First-principles data

Within r²SCAN+U, a (100) slab of NiTiTeO6 [P4_2nm] is found to have an E_surf of 1.20 J m-2.
Within r²SCAN, a (112) slab of LaIrCu [Pnma] (remark: perhaps lowered by a distortion) is found to have an E_surf of 1.13 J m-2.
A (211) slab of SrLa2Se4 [I-42d] was studied in r²SCAN+rVV10, where its E_surf equals 0.83 J m-2.
A (10-10) slab of NbGeH [P-6m2] was studied in r²SCAN, where its E_surf equals 1.86 J m-2.